AlGa2HfZn3 (space group C2/c) by HSE06 (remark: doubtful: it includes the strain energy of another functional's geometry) → energy difference ΔE with respect to the C2/m arrangement having 67% dissimilar-atom pairs 1.307 meV per atom
HfPt2S8Sn (space group C2/m), C2/m order with 33% unlike pairs by PBEsol → energy difference ΔE with respect to the C2/m arrangement having 67% dissimilar-atom pairs -33.42 meV per atom
Ag2Bi2CuFr3 (space group C2/m), C2/m order with 33% unlike pairs by HSE12 (remark: doubtful: it includes the strain energy of another functional's geometry) → energy difference ΔE with respect to the C2/m arrangement having 67% dissimilar-atom pairs -1.318 meV per atom
In3O6Sn2Ti (space group C2/m), C2/m order with 56% unlike pairs by HSE06 (remark: doubtful: it includes the strain energy of another functional's geometry) → energy difference ΔE with respect to the C2/m arrangement having 67% dissimilar-atom pairs -15.80 meV per atom